Mn7Ge2Si (I4/mmm) | r2SCAN meta-GGA | shear elastic modulus 73 GPa | Young's modulus of elasticity 181 GPa
Ti2SbTe2 (P63/mmc, #194), (0001) facet, slab: large | r2SCAN meta-GGA | r²SCAN adsorption energy of F 0.35 eV
W2Sb2O11 (R32, #155) | r²SCAN+D4 | ΔHf -1.86 eV per atom
scandium tantalum nitride Sc5Ta2N5 (I4/mmm, #139) | r2SCAN meta-GGA | net magnetization 0.00 μB/atom
Ti-Ir compound TiIr7 (Fm-3m, #225) | r2SCAN meta-GGA | theoretical band-gap energy 0.00 eV
scandium technetium germanide ScTc4Ge2 (Pnnm, #58) | GGA-PBEsol | theoretical band-gap energy 0.00 eV
Rh-Cu-Ga compound Rh3CuGa6 (P3m1, #156), (11-20) facet | r2SCAN meta-GGA | surface energy σ 1.29 J m⁻²
potassium manganese sulfide KMnS2 (Pnma, #62) | HSE06 hybrid DFT | theoretical band-gap energy 1.85 eV
Ge2Sb (Cmcm, #63) | r2SCAN meta-GGA | ρ_calc 5.37 g/cc | decomposition energy (negative if stable) 141 meV atom⁻¹ | cohesive energy 3.29 eV per atom | D(EF) 0.18 per eV per atom
ThCuRbSeS2 (Cmcm, #63) | r2SCAN meta-GGA | ρ_calc 5.19 g/cc | decomposition energy (negative if stable) 4 meV atom⁻¹ | cohesive energy 4.82 eV per atom
H3P7O9 (P-1) | r2SCAN meta-GGA | ρ_calc 1.91 g/cc | cohesive energy 4.40 eV per atom
tantalum rhenium carbide Ta2ReC2 (I4/mmm, #139) | GGA-PBEsol | theoretical band-gap energy 0.00 eV
Hf3ZrC4 (Pm-3m) | GGA-PBEsol | ρ_calc 11.34 g/cc | decomposition energy (negative if stable) 3 meV atom⁻¹ | D(EF) 0.14 per eV per atom
tantalum niobium telluride Ta2NbTe2 (I4/mmm, #139) | r²SCAN+rVV10 | ΔHf -0.32 eV per atom
LaYI2Cl4 (R32) | r²SCAN+U, at the ground state's structure | estimated EC − E_5d(Ce³⁺) 0.78 eV
Al2GeTe (P3m1, #156) | r2SCAN meta-GGA | net magnetization 0.00 μB/atom
V-Mo compound VMo (Pm-3m, #221), (210) facet | r2SCAN meta-GGA | vacuum work function 4.13 eV
Fe6ZnCa5Te6O36 (P3, #143) | r²SCAN+U (remark: the magnetic order is undecided) | largest atomic magnetic moment 3.38 μ_B | volume magnetization μ0M 0.42 T | magnetic energy difference ΔE = E_other − EFM (lowest-energy other order) 0.0 meV per magnetic atom
Co-Ru-Os-Ga compound Co4Ru2OsGa5 (P4/mmm, #123) | r2SCAN meta-GGA | volume 12.3 A^3/atom
BaSrSi2N4 (Cmc21) | r²SCAN+rVV10 | ΔHf -1.44 eV per atom
beta-TiAl2O5 | HSE06 hybrid DFT | theoretical band-gap energy 4.84 eV
manganese lead germanide Mn4PbGe (P4/nmm, #129) | r2SCAN meta-GGA | volume 17.7 A^3/atom
NaYTe2 (R-3m) | r²SCAN+rVV10 | ρ_calc 4.89 g/cc | cohesive energy 4.20 eV per atom
HgTeO3 (P-1, #2) | the study of doping limits (r²SCAN, against HSE06's band edges) | n-type Fermi-level pinning position below the conduction band edge 0.95 eV
Th4TiN5 (Immm) | GGA-PBEsol | ΔHf -1.66 eV per atom
iron telluride Fe3Te4 (R-3, #148), (10-11) facet | r2SCAN meta-GGA | vacuum work function 4.75 eV
LiZr3Au2N (Fd-3m) | r2SCAN meta-GGA | ρ_calc 9.90 g/cc | decomposition energy (negative if stable) 42 meV atom⁻¹ | cohesive energy 5.26 eV per atom | D(EF) 0.61 per eV per atom
Th-Mn-Pt compound ThMn7Pt24 (Amm2, #38) | r2SCAN meta-GGA | bulk modulus K 211 GPa
garnet-type Cr2Li3Na3F12 | r²SCAN+U, with faces that a learned potential relaxed and DFT didn't | 5 nm particle formation energy from slabs optimized with a machine learning potential rather than DFT -3.074 eV per atom
TaAg3Po4 (P-43m) | r²SCAN+rVV10 | bulk modulus K 20 GPa
scandium indium sulfide ScInS2 (R-3m, #166) | r2SCAN meta-GGA | ρ_calc 4.10 g/cc | decomposition energy (negative if stable) 49 meV atom⁻¹ | cohesive energy 4.58 eV per atom
Ti5GeO12 (I-4m2) | r²SCAN+U | ΔHf -3.05 eV per atom